DFT results

crystal  system  method  remark  stable charge across the gap of 4H-SiC [e]
C dangling bond (backed by three Si, a C adatom over a second-layer C) with added F near the interface of SiO2 on the polar faces of 4H-SiC  0.4 Å into the amorphous SiO2 from interface 1, the Si face (0001) of 4H-SiC against SiO2  DFT-HSE06  one site in one model; shallow levels aren't counted; a lower structure may be missing  0.00